Relaxed structures from a DFT study of Se on O's site in In2O3 (Ia-3)

They can include metastable forms and reference structures, such as a clean host or a free molecule. Learned potentials proposed many of the starting structures, and made any amorphous part.

A periodic cell (In64O95Se, charge +5, net moment 1 μB), relaxed in HSE06:
160
Lattice="0 -10.157 -10.157 0 -10.157 10.157 -10.157 0 10.157" pbc="T T T"
In -2.231 -10.17 -7.585
O -0.984 -11.586 -6.405
O -1.432 -8.836 -6.042
In -2.555 -12.363 -5.065
In -0.022 -10.187 -5.048
O -3.676 -8.827 -4.104
O -1.415 -13.889 -4.027
O -1.007 -6.499 -3.835
O -4.104 -11.578 -3.726
O -1.355 -11.128 -3.651
In -2.198 -15.287 -2.561
In -2.214 -5.065 -2.565
In -2.903 -10.142 -2.543
In -0.106 -17.89 -2.245
In -5.077 -12.678 -2.194
In -0.007 -7.582 -2.224
O -1.373 -9.151 -1.451
O -0.46 -13.972 -1.434
O -6.432 -11.117 -1.417
O -1.039 -3.636 -1.376
O -3.55 -14.232 -1.343
O -4.154 -8.686 -1.328
O -3.677 -11.477 -0.966
O -1.428 -6.392 -1.017
O -1.428 -16.63 -0.938
In -7.609 -12.353 -0.012
In -10.14 -10.132 0.011
In -5.092 -10.147 -0.002
In -0.072 -10.117 -0.029
In -2.525 -7.954 -0.024
In -2.531 -2.845 0.02
In -2.69 -12.965 0.141
In -4.947 -5.198 0.05
O -3.452 -16.545 1.002
O -1.458 -11.5 0.981
O -6.475 -8.817 1.01
O -3.592 -6.448 1.017
O -1.432 -1.246 0.99
In -1.018 -16.278 1.101
O -0.966 -18.627 1.311
O -6.058 -11.575 1.343
O -0.967 -8.736 1.333
O -4.131 -3.671 1.325
O -1.41 -14.221 1.424
O -4.189 -13.823 1.406
O -8.823 -11.087 1.415
O -3.729 -9.184 1.402
O -6.391 -6.05 1.415
O -1.346 -4.059 1.402
In -5.013 -7.659 2.247
In -0.146 -12.664 2.281
In -7.253 -10.182 2.544
In -2.219 -10.099 2.56
In -2.843 -5.055 2.566
In -3.072 -15.133 2.699
In -7.832 -5.29 2.746
In -5.131 -12.65 2.92
In -5.073 -2.562 2.886
In -10.035 -7.805 3.063
O -1.29 -16.21 3.377
O -3.737 -11.117 3.64
O -6.423 -14.279 3.704
O -9.188 -13.812 3.71
O -8.758 -9.288 3.743
O -4.091 -6.487 3.749
O -1.327 -6.043 3.663
O -6.4 -4.133 3.705
O -3.76 -0.984 3.655
O -4.11 -16.668 3.774
O -1.001 -11.553 3.767
O -6.055 -8.727 3.75
O -6.494 -11.49 4.131
O -1.404 -8.799 4.101
O -3.641 -3.738 4.111
O -3.728 -13.842 4.204
O -8.751 -6.501 4.213
In -0.022 -15.229 5.038
In -7.629 -13.03 5.029
In -0.002 -5.084 5.046
In -2.573 -17.472 5.091
In -5.092 -15.239 5.119
In -2.527 -12.319 5.082
In -5.061 -10.125 5.057
In -2.536 -7.278 5.062
In -5.041 -5.075 5.117
In -7.591 -2.882 5.086
In -5.092 -0.024 5.087
In -7.574 -8.007 5.159
O -6.483 -16.629 6.01
O -1.419 -13.9 5.996
O -8.694 -11.482 6.027
O -3.651 -8.798 6.048
O -6.488 -6.421 6.061
O -8.792 -14.277 6.421
O -4.078 -11.544 6.368
O -9.209 -8.734 6.427
O -0.978 -6.508 6.443
O -8.814 -4.108 6.416
O -6.033 -3.658 6.44
O -6.436 -19.343 6.493
O -3.762 -16.208 6.526
O -6.062 -13.81 6.543
O -1.326 -11.124 6.498
O -6.401 -9.212 6.536
O -3.735 -6.058 6.526
In -10.099 -12.623 7.127
In -5.093 -17.795 7.272
In -5.088 -7.609 7.266
In -7.261 -15.298 7.417
In -2.876 -10.162 7.563
In -7.978 -10.115 7.598
In -7.269 -5.069 7.612
In -4.95 -12.635 7.868
O -8.942 -16.122 8.59
O -3.875 -14.258 8.743
O -6.405 -11.262 8.664
O -8.809 -6.036 8.71
O -6.165 -16.507 8.817
O -9.266 -11.49 8.772
O -1.382 -9.232 8.754
O -4.188 -8.812 8.774
O -6.017 -6.499 8.835
O -9.191 -1.387 8.805
O -8.768 -18.864 9.173
O -3.638 -11.494 9.172
O -8.734 -8.82 9.197
O -6.427 -3.736 9.187
O -7.927 -14.034 9.406
Se -9.448 -14.825 9.572
In -7.668 -12.054 10.107
In -2.693 -8.111 10.06
In -10.154 -5.057 10.137
In -7.563 -17.496 10.215
In -5.087 -10.203 10.163
In -7.609 -7.281 10.153
In -5.051 -5.101 10.152
O -6.518 -8.877 11.119
O -8.726 -3.721 11.109
O -6.086 -11.628 11.462
O -9.162 -6.481 11.481
O -9.096 -16.676 11.592
O -8.881 -11.293 11.605
O -3.755 -9.202 11.578
O -6.348 -6.085 11.596
In -10.146 -2.515 12.35
In -5.086 -7.652 12.38
In -7.281 -10.183 12.719
In -7.946 -5.083 12.681
In -10.14 -7.607 13.017
O -9.15 -13.92 13.65
O -8.823 -9.217 13.777
O -6.048 -8.765 13.891
O -6.497 -11.529 14.235
O -8.725 -6.436 14.257
In -10.15 -10.148 15.234
In -7.629 -8 15.196
O -8.734 -11.513 16.178
O -9.187 -8.75 16.574
In -10.153 -12.691 17.42
In -7.959 -10.172 17.758

A periodic cell (In64O95Se, charge +6), relaxed in HSE06:
160
Lattice="0 -10.157 -10.157 0 -10.157 10.157 -10.157 0 10.157" pbc="T T T"
In -2.225 -10.169 -7.585
O -0.978 -11.584 -6.409
O -1.426 -8.834 -6.046
In -2.548 -12.362 -5.067
In -0.015 -10.186 -5.051
O -3.668 -8.825 -4.108
O -1.406 -13.888 -4.025
O -1 -6.497 -3.843
O -4.098 -11.576 -3.728
O -1.348 -11.127 -3.655
In -2.188 -15.286 -2.561
In -2.206 -5.064 -2.569
In -2.896 -10.141 -2.546
In -0.095 -17.885 -2.244
In -5.071 -12.676 -2.196
In 0.001 -7.579 -2.227
O -1.367 -9.148 -1.454
O -0.438 -13.968 -1.429
O -6.426 -11.114 -1.418
O -1.035 -3.634 -1.382
O -3.539 -14.231 -1.342
O -4.148 -8.683 -1.331
O -3.671 -11.475 -0.968
O -1.421 -6.39 -1.022
O -1.419 -16.628 -0.937
In -5.044 -15.256 -0.007
In -7.602 -12.35 -0.015
In -10.132 -10.13 0.006
In -5.086 -10.144 -0.004
In -0.067 -10.114 -0.033
In -2.517 -7.955 -0.027
In -4.934 -5.203 0.048
In -2.525 -2.844 0.018
In -2.687 -12.962 0.141
O -3.442 -16.543 1
O -1.449 -11.501 0.978
O -6.467 -8.811 1.008
O -3.582 -6.449 1.016
O -1.425 -1.24 0.987
In -1.008 -16.274 1.098
O -0.959 -18.614 1.308
O -6.052 -11.571 1.341
O -0.959 -8.737 1.331
O -4.127 -3.672 1.322
O -1.408 -14.22 1.423
O -4.185 -13.821 1.405
O -8.817 -11.082 1.411
O -3.721 -9.183 1.398
O -6.385 -6.044 1.411
O -1.342 -4.055 1.397
In -5.004 -7.659 2.245
In -0.144 -12.663 2.281
In -7.247 -10.18 2.542
In -2.211 -10.095 2.559
In -2.836 -5.054 2.565
In -3.069 -15.133 2.695
In -7.823 -5.294 2.749
In -5.125 -12.647 2.919
In -5.066 -2.561 2.884
In -10.029 -7.803 3.063
O -1.283 -16.209 3.368
O -3.73 -11.115 3.637
O -6.416 -14.278 3.705
O -9.182 -13.811 3.708
O -8.751 -9.285 3.741
O -6.048 -8.725 3.748
O -4.084 -6.485 3.746
O -1.319 -6.041 3.662
O -6.396 -4.133 3.703
O -3.753 -0.983 3.652
O -4.101 -16.667 3.773
O -0.994 -11.55 3.765
O -6.487 -11.488 4.13
O -1.395 -8.796 4.099
O -3.635 -3.736 4.108
O -3.72 -13.841 4.202
O -8.745 -6.5 4.213
In -0.014 -15.227 5.034
In -7.623 -13.029 5.027
In -2.566 -17.472 5.089
In -5.084 -15.237 5.118
In -2.52 -12.316 5.078
In -5.053 -10.123 5.054
In -2.527 -7.275 5.061
In -5.032 -5.074 5.115
In -7.581 -2.88 5.086
In -5.084 -0.023 5.085
In -7.566 -8.006 5.158
O -6.471 -16.629 6.009
O -1.411 -13.899 5.989
O -8.688 -11.481 6.025
O -3.643 -8.796 6.045
O -6.48 -6.42 6.058
O -8.783 -14.277 6.419
O -4.069 -11.54 6.364
O -9.203 -8.731 6.424
O -0.967 -6.506 6.444
O -8.807 -4.106 6.409
O -6.025 -3.657 6.438
O -6.428 -19.342 6.489
O -3.752 -16.204 6.524
O -6.053 -13.81 6.547
O -1.319 -11.123 6.495
O -6.394 -9.21 6.534
O -3.725 -6.056 6.525
In -10.091 -12.621 7.125
In -5.083 -17.794 7.268
In -5.08 -7.608 7.263
In -7.255 -15.298 7.414
In -2.866 -10.158 7.56
In -7.972 -10.112 7.593
In -7.26 -5.069 7.609
In -4.939 -12.63 7.862
O -8.923 -16.115 8.61
O -3.874 -14.256 8.742
O -6.393 -11.26 8.659
O -8.802 -6.034 8.706
O -6.153 -16.501 8.816
O -9.258 -11.483 8.769
O -1.373 -9.23 8.752
O -4.178 -8.811 8.773
O -6.008 -6.497 8.833
O -9.185 -1.385 8.8
O -8.76 -18.858 9.173
O -3.63 -11.494 9.169
O -8.726 -8.818 9.196
O -6.419 -3.734 9.184
O -7.905 -14.02 9.414
Se -9.424 -14.809 9.584
In -7.66 -12.034 10.101
In -2.683 -8.108 10.058
In -10.147 -5.054 10.134
In -7.556 -17.49 10.214
In -5.076 -10.2 10.16
In -7.601 -7.279 10.151
O -6.51 -8.878 11.115
O -8.72 -3.718 11.106
O -6.078 -11.625 11.457
O -9.154 -6.478 11.478
O -9.088 -16.672 11.594
O -8.873 -11.3 11.605
O -3.746 -9.199 11.576
O -6.339 -6.086 11.594
In -10.139 -2.512 12.347
In -5.078 -7.651 12.378
In -7.272 -10.182 12.718
In -7.939 -5.082 12.68
In -10.131 -7.605 13.016
O -9.146 -13.923 13.639
O -8.814 -9.217 13.774
O -6.038 -8.764 13.888
O -6.489 -11.53 14.23
O -8.716 -6.435 14.255
In -10.142 -10.145 15.232
In -7.621 -7.999 15.194
In -10.15 -5.083 15.201
O -8.727 -11.512 16.173
O -9.178 -8.749 16.574
In -10.146 -12.688 17.415
In -7.951 -10.171 17.754

A periodic cell (In64O95Se, charge +3, net moment 1 μB), relaxed in HSE06:
160
Lattice="0 -10.157 -10.157 0 -10.157 10.157 -10.157 0 10.157" pbc="T T T"
In -2.219 -10.174 -7.604
O -0.978 -11.587 -6.414
O -1.441 -8.84 -6.03
In -2.552 -12.364 -5.072
In -0.014 -10.193 -5.051
O -1.416 -13.898 -4.054
O -3.687 -8.836 -4.103
O -1.009 -6.509 -3.842
O -4.108 -11.583 -3.729
O -1.356 -11.134 -3.655
In -2.203 -5.073 -2.569
In -2.196 -15.276 -2.545
In -2.902 -10.149 -2.542
In -0.097 -17.856 -2.219
In -5.084 -12.683 -2.196
In -0.013 -7.604 -2.222
O -3.606 -14.237 -1.362
O -0.714 -13.915 -1.399
O -6.433 -11.11 -1.425
O -1.36 -9.18 -1.44
O -0.969 -3.646 -1.382
O -4.128 -8.717 -1.342
O -3.682 -11.486 -0.966
O -1.411 -6.412 -1.022
O -1.484 -16.675 -0.949
In -7.612 -12.345 -0.013
In -0.031 -10.164 -0.032
In -5.092 -10.138 -0.007
In -2.532 -7.947 -0.024
In -5.046 -5.074 0.005
In -2.519 -2.87 -0.005
In -2.684 -12.976 0.117
O -3.533 -16.55 0.989
In -0.865 -16.119 0.991
O -1.451 -11.489 0.973
O -6.485 -8.813 0.992
O -3.644 -6.417 0.964
O -1.424 -1.286 0.982
O -0.966 -18.725 1.315
O -6.054 -11.566 1.335
O -0.955 -8.753 1.328
O -4.091 -3.653 1.342
O -4.21 -13.821 1.382
O -8.819 -11.091 1.41
O -3.728 -9.173 1.404
O -6.403 -6.039 1.43
O -1.328 -4.086 1.395
O -1.481 -14.159 1.503
In -5.028 -7.63 2.213
In -0.138 -12.646 2.287
In -7.252 -10.169 2.538
In -2.855 -5.068 2.534
In -2.222 -10.103 2.556
In -3.077 -15.169 2.664
In -7.828 -5.31 2.769
In -5.132 -12.662 2.91
In -5.059 -2.549 2.872
In -10.072 -7.802 3.039
O -1.27 -16.211 3.328
O -3.74 -11.123 3.649
O -6.429 -14.283 3.666
O -9.188 -13.818 3.726
O -8.768 -9.278 3.733
O -6.045 -8.726 3.737
O -4.088 -6.49 3.737
O -1.329 -6.042 3.666
O -6.396 -4.128 3.703
O -3.747 -0.978 3.66
O -4.117 -16.683 3.772
O -1.009 -11.551 3.776
O -6.499 -11.491 4.117
O -1.41 -8.797 4.1
O -3.639 -3.739 4.108
O -3.724 -13.863 4.177
O -8.762 -6.504 4.234
In -0.036 -15.234 5.021
In -7.615 -13.04 5.046
In -2.588 -17.481 5.095
In -5.11 -15.247 5.112
In -2.563 -12.333 5.101
In -5.068 -10.145 5.073
In -0.005 -10.144 5.083
In -7.575 -8.011 5.146
In -2.535 -7.276 5.065
In -5.03 -5.072 5.108
In -7.589 -2.883 5.078
In -5.095 -0.021 5.079
O -1.417 -13.905 5.987
O -8.701 -11.487 6.025
O -3.646 -8.809 6.049
O -6.477 -6.419 6.046
O -6.516 -16.59 6.051
O -6.031 -13.786 6.43
O -4.114 -11.573 6.415
O -9.205 -8.744 6.431
O -8.814 -4.11 6.4
O -6.034 -3.659 6.434
O -6.442 -19.345 6.485
O -3.762 -16.222 6.514
O -8.784 -14.263 6.478
O -1.34 -11.135 6.499
O -6.405 -9.196 6.515
O -0.96 -6.497 6.454
O -3.722 -6.059 6.518
In -10.114 -12.643 7.149
In -5.108 -17.792 7.281
In -5.078 -7.616 7.264
In -7.188 -15.194 7.554
In -2.9 -10.19 7.593
In -7.97 -10.124 7.609
In -7.273 -5.078 7.595
In -5.04 -12.695 7.959
O -8.874 -15.933 8.745
O -3.74 -14.268 8.726
O -6.407 -11.117 8.679
O -1.377 -9.242 8.744
O -8.808 -6.048 8.697
O -6.133 -16.638 8.815
O -9.213 -11.555 8.77
O -4.17 -8.791 8.788
O -6.032 -6.503 8.818
O -9.186 -1.37 8.798
O -8.776 -18.832 9.161
O -6.515 -13.89 9.244
O -3.66 -11.507 9.195
O -8.75 -8.825 9.199
O -6.46 -3.736 9.174
Se -9.51 -14.563 9.647
In -7.561 -12.262 10.035
In -2.672 -8.099 10.099
In -7.619 -7.285 10.147
In -10.143 -5.063 10.128
In -5.074 -5.103 10.146
In -10.152 -20.29 10.167
In -7.568 -17.458 10.202
In -5.103 -10.184 10.159
O -6.531 -8.854 11.128
O -8.721 -3.719 11.113
O -6.066 -11.601 11.479
O -8.82 -11.404 11.534
O -9.173 -6.484 11.476
O -9.068 -16.748 11.641
O -3.763 -9.204 11.589
O -6.38 -6.083 11.583
In -10.147 -2.528 12.348
In -5.101 -7.648 12.369
In -7.289 -10.209 12.688
In -7.955 -5.082 12.677
In -10.145 -7.612 13.013
O -9.149 -13.927 13.645
O -8.828 -9.236 13.762
O -6.062 -8.763 13.889
O -6.496 -11.53 14.238
O -8.733 -6.443 14.249
In -7.624 -7.98 15.206
In -10.142 -5.085 15.224
O -8.737 -11.51 16.174
O -9.197 -8.738 16.57
In -10.147 -12.69 17.41
In -7.966 -10.155 17.756

A periodic cell (In64O95Se, charge +4), relaxed in HSE06:
160
Lattice="0 -10.157 -10.157 0 -10.157 10.157 -10.157 0 10.157" pbc="T T T"
In -2.217 -10.172 -7.603
O -0.977 -11.581 -6.415
O -1.441 -8.835 -6.027
In -2.551 -12.361 -5.071
In -0.013 -10.191 -5.049
O -1.414 -13.895 -4.052
O -3.689 -8.836 -4.1
O -1.008 -6.505 -3.854
O -4.108 -11.581 -3.727
O -1.356 -11.131 -3.654
In -2.201 -5.069 -2.571
In -2.192 -15.272 -2.54
In -2.902 -10.148 -2.539
In -0.092 -17.852 -2.214
In -5.085 -12.68 -2.193
In -0.011 -7.6 -2.223
O -3.604 -14.236 -1.358
O -0.71 -13.912 -1.394
O -6.434 -11.106 -1.423
O -1.361 -9.176 -1.44
O -0.966 -3.644 -1.386
O -4.129 -8.715 -1.34
O -3.683 -11.483 -0.964
O -1.409 -6.409 -1.027
O -1.474 -16.669 -0.93
In -7.611 -12.339 -0.012
In -0.031 -10.16 -0.033
In -5.092 -10.134 -0.005
In -2.531 -7.943 -0.025
In -5.043 -5.069 0.006
In -2.517 -2.867 -0.005
In -2.687 -12.971 0.118
O -3.536 -16.547 0.991
In -0.851 -16.104 0.999
O -1.45 -11.486 0.972
O -6.484 -8.807 0.995
O -3.644 -6.414 0.964
O -1.422 -1.283 0.983
O -0.965 -18.724 1.318
O -6.053 -11.561 1.337
O -0.953 -8.75 1.329
O -4.089 -3.65 1.344
O -4.213 -13.818 1.382
O -8.818 -11.085 1.41
O -3.726 -9.17 1.405
O -6.403 -6.033 1.432
O -1.328 -4.083 1.393
O -1.487 -14.152 1.501
In -5.025 -7.628 2.214
In -0.139 -12.642 2.284
In -7.25 -10.166 2.54
In -2.853 -5.065 2.535
In -2.22 -10.099 2.557
In -3.081 -15.167 2.66
In -7.825 -5.312 2.772
In -5.132 -12.659 2.912
In -5.057 -2.546 2.873
In -10.071 -7.803 3.041
O -1.26 -16.208 3.293
O -6.427 -14.281 3.669
O -9.187 -13.815 3.727
O -3.738 -11.12 3.65
O -8.766 -9.276 3.736
O -6.044 -8.723 3.738
O -4.086 -6.487 3.738
O -1.329 -6.038 3.671
O -6.399 -4.126 3.705
O -3.746 -0.974 3.662
O -4.109 -16.681 3.775
O -1.007 -11.549 3.774
O -6.498 -11.488 4.119
O -1.407 -8.793 4.102
O -3.64 -3.735 4.109
O -3.721 -13.862 4.176
O -8.762 -6.502 4.236
In -0.032 -15.231 5.016
In -7.613 -13.038 5.048
In -2.592 -17.485 5.101
In -10.14 -15.239 5.07
In -5.108 -15.244 5.114
In -2.562 -12.328 5.1
In -5.066 -10.142 5.075
In -0.004 -10.141 5.083
In -7.573 -8.009 5.148
In -2.533 -7.272 5.068
In -5.028 -5.07 5.11
In -7.583 -2.88 5.081
In -5.095 -0.02 5.081
O -1.413 -13.904 5.98
O -8.701 -11.484 6.027
O -6.474 -6.417 6.046
O -6.512 -16.589 6.052
O -3.644 -8.806 6.051
O -6.029 -13.784 6.432
O -4.111 -11.569 6.417
O -9.204 -8.739 6.433
O -8.81 -4.108 6.395
O -6.032 -3.658 6.436
O -6.443 -19.343 6.485
O -3.759 -16.22 6.515
O -8.782 -14.261 6.481
O -1.339 -11.134 6.499
O -6.404 -9.192 6.516
O -0.958 -6.493 6.465
O -3.718 -6.056 6.522
In -10.113 -12.64 7.15
In -5.109 -17.791 7.284
In -5.075 -7.614 7.266
In -7.185 -15.19 7.556
In -2.898 -10.186 7.595
In -7.969 -10.12 7.61
In -7.27 -5.076 7.595
In -5.037 -12.691 7.96
O -3.736 -14.264 8.726
O -6.404 -11.111 8.68
O -1.375 -9.236 8.745
O -8.806 -6.044 8.696
O -6.13 -16.633 8.818
O -8.867 -15.927 8.757
O -9.211 -11.55 8.77
O -4.165 -8.785 8.79
O -6.031 -6.5 8.819
O -9.185 -1.365 8.797
O -8.775 -18.827 9.166
O -6.511 -13.884 9.246
O -3.657 -11.503 9.196
O -8.75 -8.821 9.2
O -6.459 -3.732 9.175
Se -9.5 -14.549 9.649
In -7.558 -12.254 10.034
In -2.667 -8.094 10.104
In -7.618 -7.281 10.148
In -10.141 -5.059 10.127
In -5.075 -5.1 10.147
In -10.151 -20.287 10.167
In -7.566 -17.453 10.204
In -5.099 -10.179 10.159
O -6.527 -8.85 11.129
O -8.72 -3.714 11.113
O -6.063 -11.595 11.48
O -8.817 -11.405 11.534
O -9.172 -6.479 11.477
O -9.065 -16.751 11.646
O -3.759 -9.2 11.591
O -6.379 -6.08 11.585
In -10.145 -2.524 12.348
In -5.099 -7.646 12.369
In -7.285 -10.205 12.688
In -7.955 -5.079 12.679
In -10.144 -7.609 13.015
O -9.154 -13.932 13.635
O -8.824 -9.235 13.762
O -6.058 -8.76 13.89
O -6.494 -11.529 14.238
O -8.732 -6.441 14.251
In -7.622 -7.978 15.208
O -8.736 -11.51 16.173
O -9.197 -8.738 16.573
In -10.145 -12.686 17.407
In -7.966 -10.153 17.756

A periodic cell (In64O95Se, charge +2), relaxed in HSE06:
160
Lattice="0 -10.157 -10.157 0 -10.157 10.157 -10.157 0 10.157" pbc="T T T"
In -2.206 -10.178 -7.615
In -0.006 -7.729 -7.166
O -0.98 -11.595 -6.419
O -1.454 -8.848 -6.034
In -2.552 -12.349 -5.07
In -0.007 -10.164 -5.084
O -3.676 -8.816 -4.101
O -1.428 -13.882 -4.018
O -0.994 -6.504 -3.754
O -4.107 -11.58 -3.724
O -1.363 -11.098 -3.686
In -2.212 -15.26 -2.57
In -2.9 -10.143 -2.536
In -2.207 -5.081 -2.54
In -5.076 -12.696 -2.191
In -0.008 -7.591 -2.199
O -3.637 -14.256 -1.385
O -6.422 -11.15 -1.42
O -1.364 -9.167 -1.431
O -0.981 -3.664 -1.368
O -4.125 -8.735 -1.34
O -0.892 -13.498 -1.216
O -1.525 -16.623 -1.008
O -3.677 -11.492 -0.962
O -1.422 -6.413 -0.974
In -7.612 -12.372 -0.002
In -5.094 -10.153 -0.005
In -0.023 -10.119 -0.02
In -2.55 -7.95 -0.009
In -5.063 -5.06 0.016
In -2.53 -2.879 -0.006
In -2.646 -12.988 0.097
In -0.497 -15.858 0.554
O -3.631 -16.592 0.985
O -1.444 -11.49 0.992
O -6.489 -8.809 0.972
O -3.656 -6.416 0.983
O -1.427 -1.323 0.976
O -0.977 -18.82 1.323
O -6.054 -11.576 1.344
O -0.971 -8.741 1.34
O -4.178 -13.829 1.371
O -8.819 -11.141 1.427
O -3.733 -9.186 1.414
O -6.435 -6.057 1.416
O -1.339 -4.096 1.411
O -4.094 -3.65 1.358
O -1.477 -14.282 1.532
In -0.069 -12.668 2.185
In -5.054 -7.631 2.195
In -7.271 -10.17 2.529
In -2.865 -5.078 2.542
In -3.018 -15.245 2.637
In -2.211 -10.133 2.553
In -7.834 -5.299 2.738
In -5.119 -12.692 2.907
In -5.054 -2.535 2.882
O -1.348 -16.239 3.609
O -6.441 -14.28 3.684
O -9.202 -13.83 3.745
O -0.973 -11.605 3.742
O -3.731 -11.139 3.652
O -8.8 -9.224 3.68
O -6.051 -8.741 3.725
O -4.102 -6.502 3.737
O -1.339 -6.049 3.672
O -6.386 -4.128 3.688
O -3.743 -0.972 3.666
O -4.151 -16.68 3.771
O -6.499 -11.503 4.114
O -1.416 -8.823 4.102
O -3.633 -3.739 4.121
O -3.717 -13.891 4.159
O -8.763 -6.483 4.205
In -0.041 -15.249 5.049
In -2.566 -17.444 5.097
In -10.152 -15.251 5.092
In -5.126 -15.244 5.133
In -7.62 -13.052 5.076
In -2.555 -12.357 5.083
In -5.069 -10.163 5.068
In -7.589 -7.998 5.106
In -2.537 -7.291 5.066
In -5.039 -5.078 5.101
In -7.593 -2.894 5.059
In -5.088 -0.006 5.09
O -1.416 -13.905 6.011
O -8.709 -11.469 5.995
O -3.654 -8.822 6.044
O -6.485 -6.422 6.036
O -6.52 -16.595 6.069
O -4.116 -11.589 6.417
O -9.2 -8.715 6.412
O -0.982 -6.51 6.437
O -8.807 -4.128 6.39
O -6.036 -3.661 6.429
O -6.431 -19.362 6.505
O -3.745 -16.205 6.507
O -8.84 -14.246 6.497
O -6.094 -13.829 6.483
O -1.344 -11.147 6.488
O -6.404 -9.181 6.489
O -3.735 -6.064 6.506
In -10.13 -12.591 7.159
In -5.094 -17.773 7.282
In -5.076 -7.62 7.264
In -7.325 -15.255 7.649
In -2.882 -10.179 7.596
In -7.964 -10.076 7.586
In -7.27 -5.08 7.595
In -10.14 -17.857 7.915
In -5.067 -12.706 7.962
O -8.727 -16.485 8.615
O -3.742 -14.252 8.738
O -9.201 -11.399 8.714
O -6.384 -11.066 8.674
O -1.354 -9.201 8.732
O -8.811 -6.012 8.715
O -5.993 -16.612 8.829
O -4.127 -8.758 8.793
O -6.039 -6.504 8.807
O -9.184 -1.482 8.799
O -8.732 -19.084 9.203
O -3.654 -11.499 9.186
O -8.743 -8.761 9.195
O -6.463 -3.751 9.178
O -6.531 -13.856 9.298
Se -9.441 -13.943 9.707
In -7.576 -17.495 10.079
In -7.532 -12.14 10.071
In -2.618 -8.055 10.138
In -5.061 -10.147 10.155
In -7.618 -7.254 10.159
In -10.153 -5.067 10.15
In -5.074 -5.105 10.152
In -10.155 -0.032 10.152
O -6.509 -8.824 11.121
O -8.725 -3.742 11.133
O -6.028 -11.553 11.497
O -8.796 -11.214 11.55
O -9.188 -6.492 11.498
O -9.096 -16.766 11.637
O -3.749 -9.204 11.595
O -6.413 -6.059 11.585
In -5.103 -7.632 12.364
In -10.151 -2.548 12.359
In -7.271 -10.16 12.704
In -7.969 -5.089 12.704
In -10.15 -7.62 13.034
O -9.13 -13.916 13.634
O -8.822 -9.211 13.786
O -6.059 -8.753 13.899
O -6.492 -11.525 14.244
O -8.74 -6.443 14.273
In -10.155 -10.182 15.218
In -7.624 -7.979 15.244
O -8.737 -11.542 16.17
O -9.188 -8.8 16.549
In -10.155 -12.72 17.406
In -7.962 -10.21 17.765
